With DFT-r2SCAN, we obtain for near-interfacial V_O defect with one F atom added, a-SiO<sub>2</sub> on a-InGaZnO<sub>4</sub> (1.2 Å deep in a-InGaZnO<sub>4</sub>, measured from interface 2) (remark: one site in one model; not checked against measurements) an E<sub>bind</sub> of F (isolated-atom reference, positive = stable against loss of the atom), same charge +1 with and without the atom of 5.89 eV and an energy released on binding a free F atom, with the Fermi level at the conduction-band minimum of amorphous InGaZnO<sub>4</sub> of 5.34 eV.